Calculated properties

Task: estimate the r2SCAN result for the (101) surface of AgFeS2 (I-42d) (ending in Ag over S, from the bulk band edges).
Answer: electron affinity 5.1 eV

Q: What does HSE06 give for the (101̄) surface plane of BiAl(BO₃)₂ (C2, no. 5) (terminated by O over O and O, from the bulk band edges)?
A: The electron affinity is 3.7 eV.

Task: estimate the r2SCAN result for the (001) surface plane of Zr₂Ni₂InSb (I4̄2d, no. 122) (terminated by 2 Ni over Zr₂InSb, from the bulk band edges).
Answer: electron affinity 3.9 eV

Task: estimate the r2SCAN+rVV10 result for the (011) surface plane of alpha-SnS (terminated by S over Sn, from the bulk band edges).
Answer: electron affinity 3.9 eV
In the lab, SnS (Pnma) shows an electron affinity of 3.65 eV (single crystal, 300 K, XPS and IPES).

Q: What does r2SCAN+U give for the (011) surface plane of SrMgCo₂F₈ (P2/m, no. 10) (terminated by half a layer of MgF₂ over F, from the bulk band edges)?
A: The electron affinity is 2.8 eV.

Task: estimate the HSE06 result for the (110) surface plane of PtGaTaO₆ (P4₂nm, no. 102) (terminated by 3 O over Pt₂Ga₂Ta₂O₆, from the bulk band edges).
Answer: electron affinity 5.7 eV

Task: estimate the r2SCAN+rVV10 result for the (001) surface of Tl3PS4 (Pnma) (ending in S over 2 Tl, from the bulk band edges).
Answer: electron affinity 2.9 eV

Q: What does r2SCAN+rVV10 give for the (110) surface plane of Pu(IO₃)₄ (P4₂/n, no. 86) (terminated by O over I₂O₂, from the bulk band edges)?
A: The electron affinity is 6.2 eV.